Within r²SCAN-D4//ωB97X-D3(BJ), the gas-phase dissociative ionization e⁻ + Ge(OH)(OiPr) → Ge(OiPr)⁺ + OH + 2 e⁻ (remark: not checked against measurements) is found to have a reaction threshold energy from thermochemistry at 0 K of 10.78 eV.
the gas-phase electron-impact dissociative ionization e + SiHF → SiH⁺ + F + 2e was studied in ωB97M-V//ωB97X-D3(BJ) (remark: not checked against measurements), where its reaction threshold energy from thermochemistry at 0 K equals 13.95 eV.
Within ωB97M-V//ωB97X-D3(BJ), the gas-phase ion-pair formation e⁻ + HfCl4(thf) → HfCl4⁻ + THF⁺ + e⁻ (thf: tetrahydrofuran) (remark: not checked against measurements) is found to have a reaction threshold energy from thermochemistry at 0 K of 9.05 eV.
the gas-phase ion-pair formation e⁻ + AlMe2(iBu) → AlMe2⁻ + iBu⁺ (rearranged) + e⁻ was studied in PBE0-D3(BJ)//ωB97X-D3(BJ) (remark: not checked against measurements), where its reaction threshold energy from thermochemistry at 0 K equals 8.85 eV.
the gas-phase ion-pair formation e⁻ + Si(iPr)Cl2 → SiCl2⁻ + iPr⁺ + e⁻ was studied in B2GP-PLYP-D3(BJ)//ωB97X-D3(BJ) (remark: not checked against measurements), where its reaction threshold energy from thermochemistry at 0 K equals 7.95 eV.
the gas-phase dissociative ionization e⁻ + RhOI2 → RhI2 + O⁺ + 2 e⁻ was studied in PBE0-D3(BJ)//ωB97X-D3(BJ) (remark: not checked against measurements; a ground state's spin is unsure), where its reaction threshold energy from thermochemistry at 0 K equals 17.36 eV.
Within B2GP-PLYP-D3(BJ)//ωB97X-D3(BJ), the gas-phase dissociative electron attachment e⁻ + Ga(CH2SiMe3)Cl2 → Ga(CH2SiMe3)Cl⁻ + Cl (remark: not checked against measurements) is found to have a reaction threshold energy from thermochemistry at 0 K of 2.35 eV.
the formation of the C6H6⁺/Ru(C6H6)⁻ ion pair in electron collisions with free Ru(C6H6)2 molecules was studied in r²SCAN-D4//ωB97X-D3(BJ) (remark: not checked against measurements), where its reaction threshold energy from thermochemistry at 0 K equals 10.41 eV.
the gas-phase ion-pair formation e⁻ + GaMe(OH2) → Ga(OH2)⁺ + CH3⁻ + e⁻ was studied in r²SCAN-D4//ωB97X-D3(BJ) (remark: not checked against measurements), where its reaction threshold energy from thermochemistry at 0 K equals 7.89 eV.
dissociative electron capture by gaseous CH4 to give CH3⁻ and atomic hydrogen was studied in ωB97M-V//ωB97X-D3(BJ) (remark: not checked against measurements), where its reaction threshold energy from thermochemistry at 0 K equals 4.40 eV.
the gas-phase electron-impact dissociative ionization e + GeF2Br2 → GeFBr2⁺ + F + 2e was studied in B2GP-PLYP-D3(BJ)//ωB97X-D3(BJ) (remark: not checked against measurements), where its reaction threshold energy from thermochemistry at 0 K equals 13.56 eV.
the gas-phase dissociative electron attachment e⁻ + Si(NH2)4 → Si(NH2)3⁻ + NH2 was studied in r²SCAN-D4//ωB97X-D3(BJ) (remark: not checked against measurements), where its reaction threshold energy from thermochemistry at 0 K equals 3.98 eV.